First-principles data

Ta (Im$\bar{3}$m, no. 229), interstitial chlorine atom at the 71° 1/2⟨111⟩ dislocation (mixed character), slip vector 1/2⟨111⟩ on (110), line sense along ⟨111⟩, one defect per 8.5 Å of dislocation length / DFT (PBEsol) / distance between Cl and its closest neighboring atom at the core 2.36 angstrom / Löwdin Q(Cl), core site 0.34 e / distance r from the core center, most stable site 1.5 angstrom / excess Voronoi volume of its most stable site in the clean dislocation core 4.2 %